DFT results

Task: estimate the PET-OMat-S (machine-learned potential) result for Sc3CoNiPt (I4/mmm).
Answer: cell volume per atom 16.4 Å^3/atom

Q: What does HSE06 give for TaGa2Al3 (P-4m2)?
A: The frequency of the lowest Γ-point optical mode (negative values denote imaginary frequencies) is 96.53 cm⁻¹.

Q: What does SevenNet-0 (machine-learned potential) give for Ga2C (P6_3/mmc, hexagonal)?
A: The formation energy per atom is 0.44 eV per atom.

Q: What does DD-r2SCANH give for Pb3Bi2Se6 (R-3m, rhombohedral)?
A: The calculated E_gap is 0.94 eV.

Q: What does PBEsol give for ZnCd4SSe4 (Imm2, orthorhombic) (shear strain of +4.5% between the [100] and [010] directions)?
A: The strain energy is 1.747 meV per atom and the shear stress is 0.476 GPa.

Task: estimate the PBEsol result for KNa4CuO2Se (P4/mmm).
Answer: calculated smallest valence-to-conduction band gap at the same k-point 1.574 eV

Task: estimate the LDA result for Ga2AlTe3 (C2/m, monoclinic) ([010] axis strained uniaxially by +2.4%).
Answer: calculated smallest valence-to-conduction band gap at the same k-point 1.024 eV

Task: estimate the HSE06 result for BaPdP (P6_3/mmc, hexagonal) (remark: without LO-TO splitting).
Answer: ω_max(Γ) 277 cm⁻¹

Task: estimate the r2SCAN result for CsRb2YI6 (R3, rhombohedral).
Answer: cell volume per atom 54.3 Å^3/atom

Task: estimate the r2SCAN result for KCdBiCl6 (P312, trigonal).
Answer: theoretical density 3.356 g/cm³, mean nearest-neighbor separation 2.711 Å, lattice parameter a 6.960 Å, unit-cell parameter c 6.760 Å and average distance from the K site to its 6 nearest neighbors 3.159 Å

Task: estimate the MS0 result for TiNbNi2Zn2 (P-3m1).
Answer: calculated E_gap 0.00 eV

Task: estimate the r2SCAN+rVV10 result for Hg3STeSe (P2_1, monoclinic).
Answer: cell volume per atom 29.6 Å^3/atom

Q: What does MACE-MPA-0+D3(BJ) (machine-learned potential) give for Rb2TaNbO6 (Amm2, orthorhombic)?
A: The cell volume per atom is 13.7 Å^3/atom.

Q: What does HSE06 give for Cu2InAlTe4 (I-4, tetragonal)?
A: The formation energy per atom is -0.47 eV per atom.

Task: estimate the LDA result for TiNbMoZn (P4mm, tetragonal).
Answer: formation energy per atom -0.17 eV per atom

Q: What does HSE06 give for α-NaFeO2-type SrHfN2 ((0001) biaxial strain, ε = +1%)?
A: The calculated E_gap is 1.02 eV.